Q: What does DFT (PBEsol) give for the band of the Hf-O stretch of OH bonded to two Hf (one mode per cell) at the reacting site before the step O-MoF5* + H2O → O-MoF4(OH)* + HF (earlier: MoF6 binds at O-H and loses F as HF) on hydroxylated monoclinic HfO2(-111), with 2.3 terminal OH and 2.3 bridging OH per nm² (1.3 nm² cell) (remark: not checked against measurements; other bonds also changed, which the equation doesn't show; less sure, as it couples to atoms that were held; rough, from few k-points)?
A: The infrared intensity (per cell, summed over both in-plane directions) is 31 km/mol.

Q: What does r2SCAN with a full core hole give for an O atom (neighbours Zn at 1.86 Å (which has 4 O), Zn at 2.01 Å (5 O), In at 2.12 Å (5 O), In at 2.27 Å (5 O); 2.72 Å from the defect) at an O vacancy (charge 0; the missing O was bonded to 2 In and 2 Zn; nearest metals In at 1.6 Å, Zn at 1.9 Å, In at 2.2 Å, Zn at 2.7 Å and In at 3.8 Å) in a-InZnO (In:Zn = 5:1) (smeared by 1 eV, energy axis anchored to the peak position measured for ZnO) (remark: such values missed their lab check; a learned potential made the glass; it may ionize in a larger cell)?
A: The onset of the O K-edge absorption (where the cross-section reaches 0.25 Mb) is 531.84 eV, the centroid of the O K-edge absorption (over 528 to 548 eV) is 538.66 eV, the peak energy of the O K-edge absorption (1st of 2 peaks) is 534.3 eV and the peak energy of the O K-edge absorption (2nd of 2 peaks) is 538.8 eV.

Q: What does DD-r2SCAN give for K on Ga's site in β-Ga2O3 (space group C2/m) (on the Ga site with 6 O neighbours at a mean 2.00 Å, net spin 1 μB at charge -1 and 0 μB at charge -2) (remark: one charge is never the lowest (negative U); such values missed their lab check)?
A: The emission width at 0 K (electron capture at charge -1) is 0.58 eV.

Task: estimate the HSE06 ΔSCF on r2SCAN geometries result for an O atom (of a hydroxyl; neighbours Ga at 1.93 Å (which has 5 O), Zn at 1.99 Å (3 O), In at 2.45 Å (5 O); H at 0.999 Å; 1.0 Å from the defect) at interstitial H (charge -1; as a hydroxyl; nearest metals Ga at 2.4 Å, Zn at 2.5 Å, Ga at 2.8 Å, In at 2.8 Å and Zn at 3.0 Å) in a-InGaZnO (In:Ga:Zn = 1:4:1) (remark: a learned potential made the glass; metals trap two of the electrons, and in HSE06 such forms are almost never as stable as charge +1; without the cell's charged background, about 0.2 eV higher per unit of positive charge).
Answer: core-level O 1s binding-energy shift (relative to its element's mean in the defect-free film) 0.61 eV

Q: What does ωB97X-D3(BJ) give for the transition state of the gas-phase silylation Pt(CH3)2(cod) + SiH2Cl2 → Pt(SiHCl2)(CH3)(cod) + CH4 (singlet path, step 1 of 2; cod: 1,5-cyclooctadiene)?
A: The Pt-C distance (bond that the reaction breaks) is 2.08 Å, the Pt-C Mayer bond order (bond that the reaction breaks) is 0.96, the H-Si distance (bond that the reaction breaks) is 1.56 Å, the H-Si Mayer bond order (bond that the reaction breaks) is 0.73, the Pt-Si distance (bond that the reaction forms) is 2.61 Å and the Pt-Si Mayer bond order (bond that the reaction forms) is 0.36.

Q: What does r2SCAN+rVV10 give for the band of the Si-O stretch of O bonded to Hf and Si (mixed with the Hf-O stretch of O bonded to Hf and Si; one mode per cell) at the reacting site after the step O-HfCl3* + H2O2 → O-HfCl2(OOH)* + HCl (earlier: HfCl4 binds at O-H and loses Cl as HCl) on α-cristobalite SiO$_2$(101) surface with 4.9 single silanol groups per nm² (A$_{cell}$ = 1.6 nm²) (remark: not checked against measurements; the product may have lower forms)?
A: The infrared intensity (per cell, field normal to the surface) is 350 km/mol.

Q: What does TASK give for a Si vacancy with 3 added H near the amorphous SiO$_2$/amorphous InGaZnO$_4$ interface (d$_{int}$ = 1.8 Å (in a-SiO$_2$, from interface #1)) (remark: one site in one model; one charge is only metastable; includes a wider rearrangement of the stack; the same calculation in HSE06 missed its lab check)?
A: The transition level above valence band of amorphous InGaZnO4 (+2/+1) is -0.05 eV.

Q: What does LAK on r2SCAN geometries give for an O atom (bonded to 4 In; 3.43 Å from the defect) at an O vacancy with one H 3.8 Å away (charge -1; as H on metal; the missing O was bonded to 3 In; the metals nearest to the vacant site are In at 1.8 Å, In at 1.9 Å, In at 2.2 Å, In at 3.5 Å and In at 3.5 Å) in In$_2$O$_3$ in the amorphous phase (remark: such values missed their lab check; a learned potential made the glass; it may ionize in a larger cell; metals trap two of the electrons, and in HSE06 such forms are almost never as stable as charge +1)?
A: The quadrupole coupling C_Q of ¹⁷O is 1.88 MHz.

Q: What does PBEsol with a finer k-mesh on r2SCAN+rVV10 geometries give for a short-circuited Au(001)/wurtzite Al$_{0.67}$Sc$_{0.33}$N(0001)/Au(001) capacitor (monodomain ferroelectric 8 cation layers thick, fcc Au strained to be commensurate with it, less abundant cation ordered into zigzag chains, sharp interfaces) (remark: the same calculation in HSE06 missed its lab check)?
A: The electron barrier (interface that the polarization points away from) is 1.73 eV, the electron barrier (interface that the polarization points toward) is 1.19 eV, the hole barrier (interface that the polarization points away from) is 0.87 eV and the hole barrier (interface that the polarization points toward) is 1.42 eV.

Q: What does RPBE on rescaled r2SCAN geometries give for migration of the Cl interstitial in orthorhombic Ni$_2$Si (dinickel silicide) (space group No. 62) (remark: not checked against measurements; the small cell strains the interstitial, raising its energy; the small cell strains the saddle, raising its energy; an unconverged hop may be higher)?
A: The migration barrier for diffusion along [010] (without zero-point energy) is 0.46 eV and the migration barrier for diffusion along [010] (with zero-point energy from r2SCAN) is 0.46 eV.

Q: What does r2SCAN+rVV10 give for an adatom of Re on free-standing monolayer 2H-WSe2 (remark: the same atoms are lower as another defect; not checked against measurements)?
A: The binding energy of the free neutral atom to the sheet (positive if bound) is 1.86 eV.

Q: What does DFT (PBEsol) give for the band of the symmetric C-H stretch of CH3 bonded to Si (3 modes per cell) at the reacting site after the step SiMe3(NMe2) → SiMe3* + NMe2* on bare p(2x2) Si(100) slab with buckled Si–Si dimers (A$_{cell}$ = 1.2 nm²) (remark: not checked against measurements; the product may have lower forms)?
A: The infrared intensity (per cell, field normal to the surface) is 3.0 km/mol.